Computed values

| compound | symmetry | functional | elastic stiffness constant C11 [GPa] | elastic stiffness constant C12 [GPa] | elastic stiffness constant C13 [GPa] | elastic stiffness constant C33 [GPa] | elastic stiffness constant C44 [GPa] | elastic stiffness constant C15 [GPa] |
|---|---|---|---|---|---|---|---|---|
| SrPdRhO6 | P312 | r²SCAN and HSE06 | 194 | 104 | 67.6 | 106 | 41.5 | -13.3 |